Computed values

Formula & Case & Functional & Remark & Quadrupole coupling constant of ⁶⁷Zn [MHz] & Electric field gradient asymmetry parameter & net spin within the atom's Voronoi cell [electrons] & PAW-sphere s spin population of the atom [electrons] & p-orbital spin population in the atom's PAW sphere [electrons] & d-projected spin magnetization within the atom's PAW sphere [electrons] \\
\hline
wurtzite zinc monoxide & Cu–vacancy complex (Cu_Zn–V_Zn), charge 0, spin 3/2, about C1 symmetry, nucleus: Zn with 4 O at 1.94 to 2.00 Å, 5.63 Å from the atom with the most spin & HSE06 & sensitive to the k-mesh & 17.2 & 0.47 & 0.004 & -0.005 & -0.007 & 0.015 \\